{"formula": "amorphous Al2O3 surface bearing 7.2 OH groups per nm²", "case": "H2O adsorbed on a full inhibitor layer of acetylacetone (enol) (bound by Hacac + OH* → C5H7O2* + H2O; 3.6 per nm²), surface cell area 1.11 nm²", "xc": "ωB97M-V//r²SCAN+rVV10", "remark": "r2SCAN+rVV10 missed its lab check on layers' densities and losses; one patch of a glass that a learned potential made; the slab has a lower form", "adsorption energy for molecular (undissociated) adsorption, negative if favorable [eV]": -0.83}
{"formula": "amorphous Si3N4 with 4.3 NH2 and 4.3 NH per nm², carrying the product of Mo(C6H6)2 → Mo(C6H6)* + C6H6", "case": "H2 adsorbed, 1.16 nm² cell", "xc": "r²SCAN+rVV10", "remark": "not checked against measurements; includes a rearrangement of the surface; one patch of a glass that a learned potential made; the adsorbed molecule has a nearly broken bond; the precursor's own reaction is doubtful; the slab has a lower form", "adsorption energy for molecular (undissociated) adsorption, negative if favorable [eV]": -0.18}
{"formula": "clean Ru(0001)", "case": "H2O adsorbed on a full inhibitor layer of ethanol (bound by EtOH → C2H5O* + ½ H2; 5.7 per nm²), surface cell area 1.57 nm²", "xc": "rev-vdW-DF2//r²SCAN+rVV10", "remark": "r2SCAN+rVV10 missed its lab check on layers' densities and losses; includes a rearrangement of the surface", "adsorption energy for molecular (undissociated) adsorption, negative if favorable [eV]": -0.41}
{"formula": "amorphous SiO2 surface bearing 4.1 OH groups per nm²", "case": "bis(cyclopentadienyl)cobalt adsorbed on a full inhibitor layer of bis(dimethylamino)dimethylsilane (bound by SiMe2(NMe2)2 + H* → SiC4H12N* + C2H7N; 2.1 per nm²), less one molecule per cell,, surface cell area 1.45 nm²", "xc": "HSE06-D3(BJ)//r²SCAN+rVV10", "remark": "not checked against measurements; one patch of a glass that a learned potential made; the reference layer relaxed to a lower form; the slab has a lower form", "adsorption energy for molecular (undissociated) adsorption, negative if favorable [eV]": -0.75}
{"formula": "pristine (100) surface of TiN", "case": "(benzene)(1,3-cyclohexadiene)ruthenium adsorbed on a full inhibitor layer of bis(dimethylamino)dimethylsilane (bound by SiMe2(NMe2)2 → SiC4H12N* + C2H6N*; 1.1 per nm²), surface cell area 1.78 nm²", "xc": "optB88-vdW//r²SCAN+rVV10", "remark": "not checked against measurements; its electronic state is in doubt", "adsorption energy for molecular (undissociated) adsorption, negative if favorable [eV]": -0.88}
{"formula": "Si(100)-(2×1) with H-Si-Si-H surface dimers (one H per dimer atom)", "case": "Mo(C6H6)2 adsorbed, surface cell area 1.18 nm²", "xc": "optB88-vdW//r²SCAN+rVV10", "remark": "not checked against measurements; a structure isn't fully relaxed", "adsorption energy for molecular (undissociated) adsorption, negative if favorable [eV]": -0.74}
{"formula": "amorphous HfO2 surface bearing 6.7 OH groups per nm²", "case": "tetrakis(ethylmethylamido)hafnium adsorbed on a full inhibitor layer of butanethiol (bound by BuSH + OH* → C4H9S* + H2O; 3.3 per nm²), less one molecule per cell,, surface cell area 1.19 nm²", "xc": "HSE06-D3(BJ)//r²SCAN+rVV10", "remark": "not checked against measurements; one patch of a glass that a learned potential made", "adsorption energy for molecular (undissociated) adsorption, negative if favorable [eV]": -1.24}
{"formula": "clean Co(0001)", "case": "tetrakis(dimethylamido)hafnium adsorbed on a full inhibitor layer of butanethiol (bound by BuSH → C4H9S* + ½ H2; 6.1 per nm²), surface cell area 1.47 nm²", "xc": "rev-vdW-DF2//r²SCAN+rVV10", "remark": "not checked against measurements", "adsorption energy for molecular (undissociated) adsorption, negative if favorable [eV]": -0.43}
{"formula": "bare W(110)", "case": "pentakis(dimethylamido)tantalum adsorbed, 1.13 nm² cell", "xc": "RPBE//r²SCAN+rVV10", "remark": "not checked against measurements; the adsorbed molecule has a nearly broken bond", "adsorption energy for molecular (undissociated) adsorption, negative if favorable [eV]": 1.70}
{"formula": "clean Cu(111)", "case": "HfCl4 adsorbed on a full inhibitor layer of 1,2,4-triazole (bound by triazole → C2H2N3* + ½ H2; 5.4 per nm²), less one molecule per cell,, surface cell area 1.48 nm²", "xc": "r²SCAN+rVV10", "remark": "not checked against measurements; the inhibitors move aside, over an unknown barrier", "adsorption energy for molecular (undissociated) adsorption, negative if favorable [eV]": -1.92}
{"formula": "clean Mo(110)", "case": "MoCl5 adsorbed on a full inhibitor layer of HCOOH (bound by HCOOH → CHO2* + ½ H2; 7.2 per nm²), surface cell area 1.54 nm²", "xc": "r²SCAN+rVV10", "remark": "not checked against measurements; the adsorbed precursor is ionized, so this holds only at about one per cell", "adsorption energy for molecular (undissociated) adsorption, negative if favorable [eV]": -1.79}
{"formula": "hydroxylated monoclinic ZrO2(-111) with 4.5 bridging OH nm⁻²", "case": "HfCl4 adsorbed on a full inhibitor layer of butylphosphonic acid (bound by BuPO3H2 + OH* → PC4H10O3* + H2O; 4.5 per nm²), surface cell area 1.33 nm²", "xc": "rev-vdW-DF2//r²SCAN+rVV10", "remark": "not checked against measurements; includes a rearrangement of the surface; the reference layer relaxed to a lower form", "adsorption energy for molecular (undissociated) adsorption, negative if favorable [eV]": -0.96}